Formula  Space group  Case  Method  Remark  Result
B2NAs  P3m1  -  optB88-vdW  -  DOS within ~0.4 eV of EF 0.204 states/eV per atom
NbMoS4  Amm2  -  r2SCAN+D3(BJ)  -  DOS within ~0.4 eV of EF 0.367 states/eV per atom
ZnIr2Fe  R-3m  spins tetrahedral  HSE06  doubtful  DOS within ~0.4 eV of EF 0.413 states/eV per atom; total energy with respect to the ferromagnetically initialised state 127.6 meV per Fe atom
Hf3C2Sb  P63/mmc  -0.75% biaxial strain in the (0001) plane  BEEF-vdW  -  DOS within ~0.4 eV of EF 0.334 states/eV per atom; strain energy 1.890 meV per atom; average in-plane stress (tensile positive) -2.499 GPa